First-principles data

c-BAs, Ni<sub>B</sub> defect, M<sub>tot</sub> = 2 μ_B at q = -1, M<sub>tot</sub> = 1 μ_B at q = -2 by HISS (remark: from an extrapolated curve; such barriers missed their lab check, and real ones can be far lower) → classical activation energy for electron capture at charge -1, from the CC diagram 0.16 eV
amorphous 2:3:1 indium-gallium-zinc oxide, O atom (bonded to 2 Ga and 1 Zn at 1.87 to 1.94 Å), defect-free, melt-quenched sample 4 by DFT-r2SCAN (remark: such values missed their lab check; a learned potential made the glass; the sign means little, as η is near 1) → nuclear quadrupole coupling constant C_Q of ¹⁷O 5.43 MHz, asymmetry parameter η of the electric field gradient tensor 0.96
zincblende InP (F-43m, no. 216), Zr<sub>i</sub> diffusion, path: the lowest for long-range travel, charge +4 by DFT-r2SCAN (remark: this method missed its lab check) → activation volume for migration (positive when the barrier increases with pressure) 2.0 Å^3, rate of change of the diffusion barrier with equibiaxial tensile strain in the (001) plane -8 meV/%, lowest (signed) strain coefficient of the migration energy among orientations, under uniaxial tension along [110] -32 meV/%, largest (most positive) strain coefficient of the migration energy among orientations, under uniaxial tension along [110] 24 meV/%
hydrogen interstitial (H_i) in the vicinity of the monolayer MoS<sub>2</sub>/a-SiO<sub>2</sub> interface, on the a-SiO<sub>2</sub> side, 5.1 Å from interface 2, bonds: 1 O at charge +1, 1 Si at charge -1 by HSE06+D3(BJ) (remark: one site in one model; a metastable level; its depth differs with its charge; this method missed its lab check) → (0/-1) charge transition level above the VBM of monolayer MoS<sub>2</sub> 1.34 eV, (0/-1) CTL below the CBM of monolayer MoS<sub>2</sub> 0.78 eV, thermodynamic charge-state transition energy (0/-1) measured from the valence band top of amorphous SiO<sub>2</sub> 4.09 eV, (0/-1) charge transition level below the CBM of amorphous SiO<sub>2</sub> 3.38 eV
amorphous 1:4:1 indium-gallium-zinc oxide, O atom (neighbours Ga at 1.85 Å (which has 4 O), Ga at 1.87 Å (4 O), In at 2.28 Å (6 O); 2.49 Å from the defect) at an O vacancy (charge 0; the missing O was bonded to 2 Ga and 1 Zn; nearest metals Ga at 1.6 Å, Zn at 1.7 Å, Ga at 2.2 Å, Ga at 2.6 Å and In at 3.3 Å), 1 eV smearing, energy calibration from the experimental ZnO peak position by r2SCAN with half a core hole (remark: such values missed their lab check; a learned potential made the glass) → oxygen K-edge photoabsorption onset (defined by σ reaching 0.25 Mb) 531.90 eV, intensity-weighted mean energy of the O K-edge absorption (528–548 eV) 538.76 eV, location of the 1st of 4 maxima in the O K-edge absorption cross-section 534.3 eV, O K-edge absorption peak energy (2nd of 4 peaks) 537.1 eV, energy of the 3rd of 4 peaks in the O K-edge XAS spectrum 539.4 eV, position of the 4th of 4 absorption peaks at the O K edge 542.3 eV
H-passivated InN(000-1), reaction SiH2(g) + H* → SiH3* (insertion in a surface bond) at a surface N atom, 3/4 ML H, 1.30 nm² supercell by rev-vdW-DF2//r2SCAN+rVV10 (remark: not checked against measurements; a structure isn't fully relaxed) → adsorption energy prior to reaction, negative for binding -3.48 eV, energy of reaction, from isolated reactants to product -2.99 eV
H<sub>3</sub>PO<sub>4</sub>-mediated Y–O bond scission in the Y<sub>2</sub>O<sub>3</sub> model cluster YF<sub>2</sub>(H<sub>2</sub>O)-OY(OH)<sub>2</sub>(H<sub>2</sub>O) in water, 3 added explicit waters, c(etchant) = 1 mol/L, via initial addition of the new group to the metal by r2SCAN-D4/SMD//B3LYP-D4 (remark: this method missed its lab check; includes the metal's uptake of water; the metal may hold too few waters; forms with a further bridge, which can be much lower, were left out) → complexation free energy at 25 °C (reactant complex minus separated reactants) -141.6 kJ mol⁻¹, ΔG of TS1 for Y-O bond formation at 25 °C with respect to the separate reactants -137.3 kJ mol⁻¹, G<sub>rel</sub> of the 1st intermediate (intact bond, new metal-bound group other than H2O, T = 25 °C, referenced to separated reactants) -172.7 kJ mol⁻¹, G(TS2) − ΣG(isolated reactants) for the Y–O bond-forming step at 25 °C -156.8 kJ mol⁻¹, Gibbs free energy change at 25 °C from the separated reactants to the second intermediate, with the bond intact and a new non-water ligand on the metal center -178.0 kJ mol⁻¹, ΔG<sub>PC</sub> relative to isolated reactants (T = 25 °C) -146.8 kJ mol⁻¹
m-ZrO<sub>2</sub>, Cl<sub>O</sub>–Al<sub>Zr</sub> center, charge -1, spin 1/2, on the O site with 3 Zr at a mean 2.09 Å, about C1 symmetry, nucleus: Zr with 6 O at 2.11 to 2.29 Å and 1 Cl at 2.52 Å, with the most spin by DD-PBE0 on HSE06 geometries → spin density integrated over the atom's Voronoi cell 0.346 electrons
4H-SiC, F<sub>i</sub>–V<sub>Si</sub> center, lowest-energy configuration for each charge state by DFT-HSE06 (remark: the spin is unsure; not checked against measurements) → shift of the defect formation energy on -1.5% hydrostatic volume change, q = -1, Fermi level pinned at the valence band maximum 153 meV, shift of the defect formation energy on +1.5% hydrostatic volume change, q = -1, Fermi level pinned at the valence band maximum -158 meV, formation enthalpy change of the defect in charge state -1 with -2% equibiaxial strain in the (001) plane, Fermi energy at the valence-band edge 288 meV, formation enthalpy change of the defect in charge state -1 with +2% equibiaxial strain in the (001) plane, Fermi energy at the valence-band edge -546 meV, strain-induced shift in formation energy for the lowest-energy defect orientation, uniaxial stress along [100], -1% strain, q = -1, E<sub>F</sub> = E<sub>VBM</sub> -25 meV, strain-induced shift in formation energy for the lowest-energy defect orientation, uniaxial stress along [100], +1% strain, q = -1, E<sub>F</sub> = E<sub>VBM</sub> -142 meV
gas-phase ion-pair formation e⁻ + Se(NH2)(NEt2) → Se(NH2)⁻ + NEt2⁺ (rearranged) + e⁻ by B2GP-PLYP-D3(BJ)//ωB97X-D3(BJ) (remark: not checked against measurements) → thermochemical threshold E<sub>th</sub>(0 K) 5.69 eV
adatom of N on free-standing monolayer ZrNCl (β) by DFT-HSE06 (remark: the same atoms are lower as another defect; not checked against measurements) → binding energy of the free neutral atom to the sheet (positive if bound) -0.22 eV
surface dissociation step CH<sub>3</sub>NC* + * → CH<sub>2</sub>NC* + H* on Al/Ru-terminated RuAl(110) by rev-vdW-DF2 (remark: this method missed its lab check) → forward activation barrier from the adsorbed reactant 0.94 eV